First-principles data

According to PET-OMat-S (machine-learned potential), TiSiC2 [P-4m2] (+2% biaxial strain in the (110) plane, other dimensions held) has a strain energy per atom of 11.25 meV per atom and an average in-plane stress (tensile positive) of 7.164 GPa.
At the LDA level, Hf2TaC3 [P-3m1] shows a heat of formation of -0.95 eV atom⁻¹.